Computed values

GeSi7 (space group R3) (+3.38% shear strain between [1-100] and [0001]) was studied in DFT-PBEsol, where its mean nearest-neighbour distance equals 2.354 Å, its shortest center-to-vertex distance in the Ge coordination polyhedron equals 2.406 Å and its longest Ge bond length in the first coordination shell equals 2.430 Å.
antiperovskite GaCo3N (same cell size and shape as Cr3GaN) was studied in DFT-PBEsol, where its mean nearest-neighbour distance equals 2.045 Å and its average Co-site bond length (2 nearest neighbors) equals 1.889 Å.
orthorhombic SnGeSi2O8 (space group No. 35) (uniaxial [100] strain of -3%, laterally clamped) was studied in DFT-PBE, where its mean nearest-neighbour distance equals 1.813 Å, its shortest center-to-vertex distance in the Si coordination polyhedron equals 1.759 Å and its longest Si bond length in the first coordination shell equals 1.911 Å.
Within DFT (r2SCAN), orthorhombic Nb3TaC4 (space group No. 47) (uniaxial [001] strain of +3%, laterally clamped) is found to have a mean nearest-neighbour distance of 2.239 Å, a shortest center-to-vertex distance in the Nb coordination polyhedron of 2.239 Å and a longest Nb bond length in the first coordination shell of 2.290 Å.
Within DFT-PBE, a 2D sheet of hafnium disulphide is found to have a mean nearest-neighbour distance of 2.555 Å, an out-of-plane distance between the outermost atoms of 2.889 Å, a lattice parameter a of 3.651 Å and an average Hf-site bond length (6 nearest neighbors) of 2.555 Å.
orthorhombic Ti2PbBaO6 (space group No. 25) (+3% shear, axes [001] and [010]) was studied in DFT-PBEsol, where its mean nearest-neighbour distance equals 2.033 Å, its shortest center-to-vertex distance in the Pb coordination polyhedron equals 2.515 Å and its longest Pb bond length in the first coordination shell equals 2.855 Å.
Within DFT-PBEsol, CoNi3GeSi3 (space group Pm) (+4.5% shear strain between [100] and [010]) is found to have a mean nearest-neighbour distance of 2.261 Å, a shortest center-to-vertex distance in the Si coordination polyhedron of 2.244 Å and a longest Si bond length in the first coordination shell of 2.692 Å.
tetragonal PbSn2Si5 (space group No. 111) (same cell size and shape as Sn2GeSi5) was studied in DFT (r2SCAN), where its mean nearest-neighbour distance equals 2.419 Å and its average Pb-site bond length (4 nearest neighbors) equals 2.569 Å.
monoclinic WSnO5 (space group No. 6) (+5.4% shear, axes [100] and [010]) was studied in DFT-PBE (remark: doubtful: the cells may differ in a second way, such as a distortion that only some of them made, so their differences needn't come from the stated change), where its mean nearest-neighbour distance equals 1.899 Å.
Within DFT-PBEsol, hexagonal Ga2Cd4O7 (space group No. 194) (same cell size and shape as Zn4Ga2O7) is found to have a mean nearest-neighbour distance of 1.945 Å and an average Cd-site bond length (4 nearest neighbors) of 2.015 Å.
Ru2TiAl3 (space group Pmmm) (on the lattice of Ru2CoAl3) was studied in DFT-PBE, where its mean nearest-neighbour distance equals 2.502 Å and its average Ti-site bond length (8 nearest neighbors) equals 2.609 Å.
rhombohedral Sc3Y2N5 (space group No. 166) (ε_biax = -2.25% in the (10-10) plane, all other strains zero) was studied in DFT-PBEsol, where its mean nearest-neighbour distance equals 2.253 Å, its shortest center-to-vertex distance in the N coordination polyhedron equals 2.231 Å and its longest N bond length in the first coordination shell equals 2.350 Å.
Within DFT-PBE, rhombohedral copper antimony disulfide (space group No. 160) (same cell size and shape as CuSbSe2) is found to have a mean nearest-neighbour distance of 2.521 Å and a mean distance between the S site and its first-shell neighbors of 2.470 Å.
orthorhombic NbTiMo2N4 (space group No. 47) (same cell size and shape as Hf2TiNbN4) was studied in DFT-PBEsol, where its mean nearest-neighbour distance equals 2.177 Å and its average Mo-site bond length (6 nearest neighbors) equals 2.201 Å.
Within DFT-PBEsol, hexagonal VHfN2 (space group No. 187) (same cell size and shape as HfNbN2) is found to have a mean nearest-neighbour distance of 2.194 Å and an average V-site bond length (6 nearest neighbors) of 2.165 Å.
tetragonal AuYAs2 (space group No. 129) (same cell size and shape as YCuAs2) was studied in DFT-PBE, where its mean nearest-neighbour distance equals 2.793 Å and its average Au-site bond length (8 nearest neighbors) equals 2.772 Å.